We ran TASK on model 2 of the a-SiO2/a-InGaZnO4 interface with a nearby oxygen vacancy (0.5 Å into the amorphous InGaZnO4 from interface 1) (remark: one site in one model; shallow levels aren't counted; includes a wider rearrangement of the stack; a lower structure may be missing) and found that its stable charge with the Fermi level at the VBM of amorphous InGaZnO4 is 2 e and its stable charge with the Fermi level at the CBM of amorphous InGaZnO4 is 0.00 e.
When a missing gallium atom near the interface of amorphous Al2O3 grown on amorphous InGaZnO4 (0.4 Å into the amorphous InGaZnO4 from interface 1) is calculated with HSE06 (remark: one site in one model; shallow levels aren't counted; the defect moves or rebonds away from this site; includes a wider rearrangement of the stack), the stable charge with the Fermi level at the VBM of amorphous InGaZnO4 is 3 e and the stable charge with the Fermi level at the CBM of amorphous InGaZnO4 is -3 e.